r²SCAN+rVV10//rev-vdW-DF2 gives intermetallic Ni2Al3 (0001) (space group P-3m1, #164) (outer planes as cut: Al/Ni/Al/Ni at depths of 0.0/1.0/1.7/2.4 Å, axes: 4.0 × 4.0 × 4.9 Å) (remark: not checked against measurements) an E_vac − E_F of 4.42 eV.
dielectric-dependent range-separated hybrid r²SCAN predicts that Hf_Mo+V_S defect complex in free-standing 2H-MoS2 single layer has a charge state with the lowest formation energy at midgap E_F of -1 e, a most positive stable charge state of 1 e and a most negative stable charge state of -2 e.
r²SCAN ΔSCF on r²SCAN+rVV10 geometries predicts that a C atom (in C4H8O; bonded to H, O and C, and to Si of the surface) of reacted butanal (inserted into a surface Si-Si bond) on Si(100)-(2×1) slab with one OH at the same end of every dimer in a row and one H at the opposite end (at a coverage of 0.85/nm²) (remark: not checked against measurements; other products may be lower) has a core-level C 1s binding-energy shift (relative to C bonded to H, O and C in gaseous butanal) of -3.66 eV, an initial-state part of the C 1s shift (relative to C bonded to H, O and C in gaseous butanal) of -0.81 eV and a final-state (screening) part of the C 1s shift (relative to C bonded to H, O and C in gaseous butanal) of -2.85 eV.
scalar-relativistic r²SCAN gives a two-atom system of uncharged V and Y in free space (for the lowest-energy unrestricted determinant found) a net number of unpaired spins at a separation of 0.6 Å of 0.00, a net number of unpaired spins at a separation of 0.7 Å of 0.00, a net number of unpaired spins at a separation of 0.8 Å of 0.00, a net number of unpaired spins at a separation of 0.9 Å of 0.00, a net number of unpaired spins at a separation of 1 Å of 2 and a net number of unpaired spins at a separation of 1.1 Å of 2.